DFT results

[r²SCAN+rVV10] rutile TiO2 with 1 La for Ti and 1 Cl for O in 8 formula units, lowest arrangement found, stress-free, space group Imm2 (remark: not checked against measurements): O contribution to the valence band maximum = 0.97, normalized projection of the CBM onto Ti atoms = 0.93, normalized projection of the CBM onto O atoms = 0.06
[r²SCAN+rVV10] r-TiO₂ (rutile phase), (110) film clamped to the lattice of IrO2, space group Cmm2 (remark: not checked against measurements): O contribution to the valence band maximum = 1, normalized projection of the CBM onto Ti atoms = 0.95, normalized projection of the CBM onto O atoms = 0.05
[r²SCAN+rVV10] perovskite-type SrTiO₃ in which barium replaces 3 of the strontium atoms in 4 formula units, lowest arrangement found, (001) film clamped to the lattice of SrMoO3, space group Pm (remark: not checked against measurements; for one orientation of the dopants): O contribution to the valence band maximum = 0.99, normalized projection of the CBM onto Ti atoms = 0.92, normalized projection of the CBM onto O atoms = 0.06
[r²SCAN+rVV10] anatase TiO₂ co-doped with 1 Y substituting for Ti and 1 interstitial H per 8 formula units, lowest in energy of the arrangements tried, cell shape and volume relaxed, space group P1 (remark: not checked against measurements): O contribution to the valence band maximum = 0.96, normalized projection of the CBM onto Ti atoms = 0.97
[r²SCAN+rVV10] TiO₂ anatase, I41/amd film in (001) orientation, strained 0% along both in-plane directions (remark: not checked against measurements): O contribution to the valence band maximum = 0.97, normalized projection of the CBM onto Ti atoms = 0.98
[r²SCAN+rVV10] Ti-site co-doped Ruddlesden-Popper Sr₃Ti₂O₇ (1 Al + 1 Nb per 2-formula-unit cell), lowest arrangement found, stress-free, space group Amm2 (remark: not checked against measurements): O contribution to the valence band maximum = 0.97, normalized projection of the CBM onto Ti atoms = 0.95
[r²SCAN+rVV10] rutile-phase TiO₂ containing 1 Mg in place of Ti and 1 vacant O site per 8 formula units, lowest-energy arrangement considered, 0% biaxial epitaxial strain, (001) film, space group Cm, No. 8 (remark: not checked against measurements): O contribution to the valence band maximum = 0.97, normalized projection of the CBM onto Ti atoms = 0.94, normalized projection of the CBM onto O atoms = 0.06
[r²SCAN+rVV10] Ruddlesden-Popper Sr2TiO4 with 4 Ca for Sr in 4 formula units, lowest arrangement found, stress-free, space group P-421m (remark: not checked against measurements): O contribution to the valence band maximum = 0.96, normalized projection of the CBM onto Ti atoms = 0.94
[r²SCAN+rVV10] B1 MgO, epitaxial (111) film fully strained on VN, R3̄m phase (remark: not checked against measurements): O contribution to the valence band maximum = 0.98, normalized projection of the CBM onto O atoms = 0.51, normalized projection of the CBM onto Mg atoms = 0.49
[r²SCAN+rVV10] r-TiO₂ (rutile phase), coherent (100) epilayer on MoO₂ substrate, SG C2 (remark: not checked against measurements): O contribution to the valence band maximum = 0.92, Ti contribution to the valence band maximum = 0.08, normalized projection of the CBM onto Ti atoms = 0.92, normalized projection of the CBM onto O atoms = 0.08
[r²SCAN+rVV10] rutile-phase TiO₂ containing 2 Y in place of Ti and 1 vacant O site per 8 formula units, lowest-energy configuration found, (101) film coherently strained to MoO₂, space group P1 (remark: not checked against measurements): O contribution to the valence band maximum = 0.99, normalized projection of the CBM onto Ti atoms = 0.93, normalized projection of the CBM onto O atoms = 0.05
[r²SCAN+rVV10] rutile TiO2 with 1 In for Ti and 1 Sb for Ti in 8 formula units, lowest arrangement found, stress-free, space group Cm (remark: not checked against measurements): O contribution to the valence band maximum = 0.99, normalized projection of the CBM onto Ti atoms = 0.73, normalized projection of the CBM onto O atoms = 0.13, normalized projection of the CBM onto Sb atoms = 0.08, normalized projection of the CBM onto In atoms = 0.06